First-principles data

At the M08-HX level, K2As3 (space group Fmmm) shows a calculated width of the largest electronic gap close to E_F of 2.317 eV and a calculated E_LUMO − E_HOMO of 2.317 eV.
At the ωB97X level, a neutral S vacancy (next to 2 Sb and 1 Y) in K2YSbS4 (space group P2/m) (32-atom cell) shows a calculated width of the largest electronic gap close to E_F of 5.915 eV and a calculated E_LUMO − E_HOMO of 5.915 eV.